DFT results

With r2SCAN, we obtain for monoclinic Ca2YAgSe4 in P2/m an electron effective mass of 0.46 electron masses.
Calculations on monoclinic Cd2Ge2P3As in C2 with M11-L yield an electron effective mass of 0.08 electron masses.
Calculations on orthorhombic CsYLuBr7 in Amm2 with HSE06 yield an electron effective mass of 0.86 electron masses.
Calculations on AlInGa2O6 in P31 with r2SCAN yield an electron effective mass of 0.36 electron masses.